Q: What does HSE06 give for the point defect Al(Co) in HfCo4Ag [F-43m] (1 in 16)?
A: The substitution energy is -0.81 eV.